First-principles data

HSE06 hybrid DFT run on theta-Al2O3 (C2/m), Hf on Al's site next to a vacancy of Al, in its lowest form at each charge (remark: not checked against measurements) finished: relaxation volume (charge -2, Fermi level at the valence band top) = 5.0 Å³, relaxation volume (charge -2, Fermi level at the conduction band bottom) = -9.5 Å³, slope of the formation energy with tensile biaxial strain in the (001) plane (charge -2, Fermi level at the valence band top) = 123 meV/%, slope of the formation energy with tensile strain under uniaxial stress along [100] (charge -2, Fermi level at the valence band top) = -132 meV/%
r2SCAN meta-GGA run on monoclinic HfO2 (P21/c), F on O's site next to Lu on Hf's site, in its lowest form at each charge (remark: not checked against measurements) finished: relaxation volume (charge -1, Fermi level at the valence band top) = 7.7 Å³, relaxation volume (charge -1, Fermi level at the conduction band bottom) = 6.9 Å³